Simulation summary

PBE+D3 predicts that ordered Mg0.5Cd0.5Cl2 in C2/m, #12 has a formation energy from the elements of -1.56 eV per atom.

LAK gives ordered Ba0.5Sr0.5Zr0.5Ti0.5O3 in Pmm2, #25 (2 + 2 superlattice) (remark: doubtful: it includes the strain energy of another functional's geometry) a formation energy from the elements of -3.54 eV per atom.